IrNiSi$_4$ (R$\bar{3}$m) (pressure: 2.5 GPa) was studied in rev-vdW-DF2, where its volume equals 14 Å³ per atom. Sc$_2$Tl (P6$_3$/mmc) was studied in PET-MAD-S 1.6 (machine-learned potential), where its formation energy equals -0.3 eV per atom. Within MACE-MPA-0 (machine-learned potential), PbB$_2$CGe (Ima2) (pressure: 12 GPa) is found to have a volume of 13 Å³ per atom. Sc$_2$InN$_3$ (P$\bar{3}$m1) was studied in PBE, where its volume equals 12 Å³ per atom. Within MACE-MPA-0 (machine-learned potential), Cd2WMoO8 (P2) is found to have a volume of 13 Å³ per atom. In$_2$GaAlN$_4$ (Pc) (+0.8% (001) biaxial strain) was studied in HSE06@PBE, where its calculated smallest direct gap equals 1.903 eV. Within SCAN, ordered Sc$_{0.8}$Ga$_{0.2}$N (R$\bar{3}$m) (keeping the Sc$_4$InN$_5$ lattice) is found to have a hole mass (harmonic mean over directions) of 0.665 m_e. Within r2SCAN, Janus SnSSe (P3m1) is found to have a calculated smallest direct gap of 1.638 eV. Sb2Se3 (Pnma) (+2% biaxial strain in the (100) plane, other dimensions held) was studied in PET-OMAD-S+D3(BJ) (machine-learned potential), where its energy relative to the unstrained cell equals 6.491 meV/atom and its mean in-plane stress, positive in tension equals 1.988 GPa. Within PBEsol, PbSi3Ge4 (P3m1) is found to have a volume of 23 Å³ per atom. An ultrathin sheet of mercuric iodide (keeping the CdI$_2$ lattice) was studied in PBE, where its mean distance to the nearest neighbour equals 3.059 Å, its height between the outermost atoms equals 3.542 Å and its mean distance from the Hg site to its 6 nearest neighbours equals 3.059 Å. Within PBEsol, LiPt3B (P6/mmm) is found to have a density of 14.18 g/cm³, a mean distance to the nearest neighbour of 2.250 Å, a lattice constant a of 5.450 Å, a lattice constant c of 5.490 Å and a mean distance from the Li site to its first shell of neighbours of 3.032 Å.